| compound | symmetry | system | theory | remark | result |
|---|---|---|---|---|---|
| monoclinic hafnia | #14 | Os(Hf), net spin moment: 0 μB for charge -2, 1 μB for charge -3 | HISS | a lower electronic state was found; one charge is never the lowest (negative U); such values missed their lab check | Franck–Condon relaxation energy in charge state -2 after a vertical transition from charge state -3 2.35 eV |
| wurtzite gallium(III) nitride | - | (In(Ga)–Vac(N)) defect complex, net spin moment: 1 μB for charge +2, 0 μB for charge +1 | DFT-HSE06 | such values missed their lab check | Franck–Condon relaxation energy in charge state +2 after a vertical transition from charge state +1 0.66 eV; Huang–Rhys factor in charge state +2, starting from the geometry of charge state +1 28; ħω_eff, charge state q = +2, along the +2/+1 configuration coordinate 20 meV; Franck–Condon relaxation energy in charge state +1 after a vertical transition from charge state +2 0.81 eV; Huang–Rhys factor in charge state +1, starting from the geometry of charge state +2 30; ħω_eff, charge state q = +1, along the +2/+1 configuration coordinate 24 meV |
| wurtzite AlN | P63mc | Hg on Al's site, net spin 1 μB at charge 0 and 0 μB at charge -1 | DFT-HSE06 | such values missed their lab check | Franck–Condon relaxation energy in charge state 0 after a vertical transition from charge state -1 0.55 eV; Huang–Rhys factor in charge state 0, starting from the geometry of charge state -1 15; ħω_eff, charge state q = 0, along the 0/-1 configuration coordinate 26 meV; Franck–Condon relaxation energy in charge state -1 after a vertical transition from charge state 0 0.59 eV; Huang–Rhys factor in charge state -1, starting from the geometry of charge state 0 16; ħω_eff, charge state q = -1, along the 0/-1 configuration coordinate 28 meV |
| silicon-I | - | Au(i), M_tot = 1 μ_B at q = 0, M_tot = 0 μ_B at q = -1, metastable state at q = 0 | DFT-HSE06 | one charge is never the lowest (negative U); such values missed their lab check | Franck–Condon relaxation energy in charge state 0 after a vertical transition from charge state -1 0.41 eV |
| 3C-silicon carbide | - | Ni(Si), net spin moment: 1 μB for charge +1, 2 μB for charge 0 | DFT-HSE06 | such values missed their lab check | Franck–Condon relaxation energy in charge state +1 after a vertical transition from charge state 0 0.27 eV; Huang–Rhys factor in charge state +1, starting from the geometry of charge state 0 4.3; ħω_eff, charge state q = +1, along the +1/0 configuration coordinate 51 meV; Franck–Condon relaxation energy in charge state 0 after a vertical transition from charge state +1 0.29 eV; Huang–Rhys factor in charge state 0, starting from the geometry of charge state +1 4.5; ħω_eff, charge state q = 0, along the +1/0 configuration coordinate 55 meV |
| alpha-quartz silicon dioxide | #154 | Vac(Si), M_tot = 1 μ_B at q = -1, M_tot = 0 μ_B at q = -2, metastable state at q = -1 | DFT-r2SCAN | one charge is never the lowest (negative U); such values missed their lab check | Franck–Condon relaxation energy in charge state -1 after a vertical transition from charge state -2 1.00 eV; Huang–Rhys factor in charge state -1, starting from the geometry of charge state -2 21; ħω_eff, charge state q = -1, along the -1/-2 configuration coordinate 37 meV; Franck–Condon relaxation energy in charge state -2 after a vertical transition from charge state -1 1.34 eV; Huang–Rhys factor in charge state -2, starting from the geometry of charge state -1 27; ħω_eff, charge state q = -2, along the -1/-2 configuration coordinate 41 meV |
| beta-silicon nitride | #176 | Fe(i), M_tot = 2 μ_B at q = 0, M_tot = 3 μ_B at q = -1, metastable state at q = 0 | DFT-r2SCAN | a lower electronic state was found; such values missed their lab check | Franck–Condon relaxation energy in charge state 0 after a vertical transition from charge state -1 0.90 eV; Huang–Rhys factor in charge state 0, starting from the geometry of charge state -1 26; ħω_eff, charge state q = 0, along the 0/-1 configuration coordinate 29 meV; Franck–Condon relaxation energy in charge state -1 after a vertical transition from charge state 0 0.79 eV; Huang–Rhys factor in charge state -1, starting from the geometry of charge state 0 22; ħω_eff, charge state q = -1, along the 0/-1 configuration coordinate 28 meV |
| alpha-Al2O3 | R-3c | Ir on Al's site, net spin 1 μB at charge +1 and 0 μB at charge 0 | DFT-HSE06 | such values missed their lab check | Franck–Condon relaxation energy in charge state +1 after a vertical transition from charge state 0 0.99 eV; Huang–Rhys factor in charge state +1, starting from the geometry of charge state 0 11; ħω_eff, charge state q = +1, along the +1/0 configuration coordinate 80 meV; Franck–Condon relaxation energy in charge state 0 after a vertical transition from charge state +1 1.00 eV; Huang–Rhys factor in charge state 0, starting from the geometry of charge state +1 11; ħω_eff, charge state q = 0, along the +1/0 configuration coordinate 80 meV |
| monoclinic IGZO | #10 | (Al(Zn)–Vac(O)) defect complex, cation-ordered structure, O site coordinated by 3 In + 1 Zn (mean distance 2.12 Å), total magnetic moment 0 μB for q = +3 and 1 μB for q = +2 | DFT-r2SCAN | one charge is never the lowest (negative U); the pair isn't bound at some charges; from an extrapolated curve; such values missed their lab check | Franck–Condon relaxation energy in charge state +2 after a vertical transition from charge state +3 0.66 eV; Huang–Rhys factor in charge state +2, starting from the geometry of charge state +3 26 |
| zinc-blende InP | F-43m | Si on P's site, net spin 1 μB at charge 0 and 0 μB at charge -1 | DFT-HSE06 | from an extrapolated curve; such values missed their lab check | Franck–Condon relaxation energy in charge state 0 after a vertical transition from charge state -1 0.11 eV; Huang–Rhys factor in charge state 0, starting from the geometry of charge state -1 7.4 |
| monoclinic zirconium dioxide | #14 | Co(Zr), net spin moment: 5 μB for charge +2, 4 μB for charge +1 | HISS | the same atoms are lower as another defect; the spin is unsure; such values missed their lab check | Franck–Condon relaxation energy in charge state +2 after a vertical transition from charge state +1 1.11 eV; Huang–Rhys factor in charge state +2, starting from the geometry of charge state +1 27; ħω_eff, charge state q = +2, along the +2/+1 configuration coordinate 35 meV; Franck–Condon relaxation energy in charge state +1 after a vertical transition from charge state +2 1.61 eV; Huang–Rhys factor in charge state +1, starting from the geometry of charge state +2 42; ħω_eff, charge state q = +1, along the +2/+1 configuration coordinate 34 meV |
| hexagonal lanthana | - | Zr(La), net spin moment: 1 μB for charge 0, 0 μB for charge -1 | HISS | such values missed their lab check | Franck–Condon relaxation energy in charge state 0 after a vertical transition from charge state -1 0.90 eV; Huang–Rhys factor in charge state 0, starting from the geometry of charge state -1 28; ħω_eff, charge state q = 0, along the 0/-1 configuration coordinate 26 meV; Franck–Condon relaxation energy in charge state -1 after a vertical transition from charge state 0 0.77 eV; Huang–Rhys factor in charge state -1, starting from the geometry of charge state 0 22; ħω_eff, charge state q = -1, along the 0/-1 configuration coordinate 26 meV |
| β-gallium(III) oxide | #12 | As(O), O site with 4 Ga ligands, mean bond length 2.01 Å, net spin moment 0 μB when the charge is +3 and 1 μB when it is +2, metastable geometry at charge +2 | DFT-r2SCAN | it has rearranged away from the named sites; one charge is never the lowest (negative U); from an extrapolated curve; such values missed their lab check | Franck–Condon relaxation energy in charge state +2 after a vertical transition from charge state +3 1.45 eV; Huang–Rhys factor in charge state +2, starting from the geometry of charge state +3 41 |
| zinc blende Si0.5Ge0.5 | #216 | Ni(Si), ordered-alloy cell, N↑ − N↓ equivalent to 2 μB with defect charge 0 and 1 μB with defect charge -1 | DFT-HSE06 | the same atoms are lower as another defect; the spin is unsure; such values missed their lab check | Franck–Condon relaxation energy in charge state 0 after a vertical transition from charge state -1 0.15 eV; Huang–Rhys factor in charge state 0, starting from the geometry of charge state -1 13; ħω_eff, charge state q = 0, along the 0/-1 configuration coordinate 12 meV; Franck–Condon relaxation energy in charge state -1 after a vertical transition from charge state 0 0.12 eV; Huang–Rhys factor in charge state -1, starting from the geometry of charge state 0 9.6; ħω_eff, charge state q = -1, along the 0/-1 configuration coordinate 13 meV |